First-principles data

Formula, Case, Functional, Remark, out-of-plane IR intensity per cell [km/mol]
α-cristobalite SiO2(101) surface with 4.9 single silanol groups per nm², "band of the Si-O stretch of OH bonded to Hf and Si (one mode per cell) at the reacting site after the step O-H* + Hf(OMe)4 → O-Hf(OMe)3* + MeOH, 1.6 nm² cell", GGA-PBEsol, not checked against measurements; the product may have lower forms, 38